Calculated properties

1. strontium bismuth oxide SrBi2O4 [C2/m], K_Sr, 1 in every 4 substituted: rVV10 substitutional energy 4.59 eV
2. AgInSO [P2/m]: SevenNet-l3i5 (machine-learned potential) maximum zone-centre vibrational frequency of the computational cell 469.9 cm⁻¹
3. cesium technetium bromide Cs2TcBr6, (110) surface slab, around 11 Å in thickness, indices relative to the ordered structure's axes, outermost Br exchanged for I: DFT-HSE06 (remark: doubtful: the run may have ended in a false, metastable or unconverged electronic or spin state) computed energy gap 0.00 eV
4. Hf-Pd-Al compound HfPd4Al3 [R-3m], (11-20) slab, 11.0 Å slab: DFT-r2SCAN surface energy γ 1.38 J/m²
5. BSe [Fmm2], sheet, 2 layers: rVV10 VBM depth below vacuum 5.56 eV
6. HfNbAg [P4/nmm], (100) surface, 6.8 Å film: DFT-HSE06 computed energy gap 0.00 eV
7. CaSb2F12 [P-1]: MS1 (remark: doubtful: it includes the strain energy of another functional's geometry) ΔEf -2.60 eV atom⁻¹
8. lanthanum tantalum nitride La3Ta2N6 [I4/mmm], (101) slab, 7.9 Å slab: optB88-vdW (remark: doubtful) WF 2.79 eV
9. Nb-Cr-Fe compound Nb2Cr3Fe [R-3m], Mo_Nb, 1 in every 8 substituted: PET-OMat-S (machine-learned potential) substitutional energy 0.42 eV
10. Ba-Sr-Au compound Ba3SrAu6 [Amm2]: DFT-PBEsol electronic density of states near the Fermi level (within about 0.4 eV) 0.483 states/eV per atom, Ba2Au3–Sr2Au3 mixing energy (Cmcm endmembers as reference) 15.59 meV atom⁻¹
11. Cu4AlGa3Te8 [C2]: SevenNet-0 (machine-learned potential) compression modulus 48 GPa
12. Ta-Pt-Ga compound TaPt6Ga [P4/mmm], neutral Ta_Ga, supercell of 32 atoms: DFT-r2SCAN electronic density of states near the Fermi level (within about 0.4 eV) 0.463 states/eV per atom
13. rubidium gold chloride Rb2AuCl [R-3m], S_Cl, 1 in every 7 substituted: DFT-r2SCAN substitutional energy 3.32 eV
14. BaTa2O6 (barium metatantalate) [C2/m], Mo_Ta, 1 in every 12 substituted: DFT-r2SCAN substitutional energy 3.97 eV
15. Ca6SiGeO2 [Fm-3m]: DFT-PBEsol θD from the mean sound velocity 503.8 K
16. Ca4Bi4O8ICl3 [Cm]: DFT-PBEsol ΔEf -2.05 eV atom⁻¹
17. PtAuAg2 [Pmm2]: DFT-HSE06 (remark: doubtful: it includes the strain energy of another functional's geometry) ΔEf -0.03 eV atom⁻¹
18. Mg-Au-Ga compound Mg4Au3Ga [P4/mmm], (110) slab, 4.6 Å slab: DFT-HSE06 computed energy gap 0.00 eV
19. GeP (germanium phosphide) [R-3m], atomically thin sheet, layer count 4: MS1 CBM depth below vacuum 4.61 eV
20. Mg-Pd-In compound MgPd14In [P4/mmm], neutral V_Pd (site 1 of 5), relative to the pure elements, supercell of 32 atoms: MACE-MPA-0 (machine-learned potential) energy of formation 1.42 eV
21. Y-Au-Ga compound Y3Au2Ga [P4/mmm]: PET-OMat-S (machine-learned potential) cell volume per atom 23.2 A^3/atom
22. yttrium copper aluminum silicide Y3CuAl3Si2 [P31m], Cd_Al, 1 in every 9 substituted: DFT-PBEsol substitutional energy 0.42 eV
23. Mg-Zn-Al compound Mg6ZnAl [C2/m], neutral Zn_i, relative to the pure elements, supercell of 32 atoms: mBEEF (remark: doubtful: it includes the strain energy of another functional's geometry) energy of formation 0.82 eV
24. mercury zinc selenide HgZnSe2 [Pna21]: DFT-HSE06 cell volume per atom 26.1 A^3/atom
25. Rb2PBr5 [I4mm], (100) slab, 15.4 Å slab: WC VBM depth below vacuum 5.69 eV
26. InAl3As2Sb2 [P3m1], Ge substituting for As (next to 4 Al), 1 in 8: DFT-HSE06 computed largest eigenvalue gap in the neighborhood of the Fermi level 0.803 eV, computed occupied-unoccupied gap 0.000 eV
27. Y-Ga-Al compound YGa5Al [P4/mmm], neutral Ga_Y, supercell of 28 atoms: HISS electronic density of states near the Fermi level (within about 0.4 eV) 0.325 states/eV per atom
28. La4PS3 [I4/mmm]: DFT-r2SCAN ΔEf -2.34 eV atom⁻¹
29. Ga3B15P16O2 [Cm], near pair: DFT-r2SCAN shortest O–O distance 3.287 Å
30. Hf-Au-Cu compound HfAuCu4 [F-43m]: r²SCAN+SOC electronic density of states near the Fermi level (within about 0.4 eV) 0.415 states/eV per atom
31. francium zinc iodide FrZnI3 [Cmc21], (010) slab, 22.1 Å slab: DFT-HSE06 CBM depth below vacuum 2.48 eV
32. ZrNb2CN2 [P-3m1], (10-10) surface, 5.5 Å film: r²SCAN+SOC electronic density of states near the Fermi level (within about 0.2 eV) 0.466 states/eV per atom